compound & space group & functional & result \\
\hline
Fe$_5$Pt$_3$ & Cmmm & r2SCAN meta-GGA & average Bader volume of Fe 10.7 Å³; average Bader volume of Pt 18.3 Å³ \\
Cs$_4$RbNaBi$_2$ & P$\bar{6}$m2 & r²SCAN+rVV10 & average Bader volume of Cs 45.7 Å³; average Bader volume of Rb 33.4 Å³; average Bader volume of Na 17.2 Å³; average Bader volume of Bi 79.6 Å³ \\
β-chromium phosphate & - & r²SCAN+U & average Bader volume of Cr 7.8 Å³; average Bader volume of P 2.8 Å³; average Bader volume of O 12.9 Å³ \\
TiPdGe & Pnma & r2SCAN meta-GGA & average Bader volume of Ti 10.8 Å³; average Bader volume of Pd 18.0 Å³; average Bader volume of Ge 17.5 Å³ \\